First-principles data

| Crystal | Space group | Theory | Static k value |
|---|---|---|---|
| GaBeCuSe3 | Cm, monoclinic | r²SCAN | 10.0 |